Computed values

crystal	symmetry	functional	remark	highest zone-center phonon [cm-1]
SrCuNiP2	I-4m2	GGA-PBEsol	without LO-TO splitting	315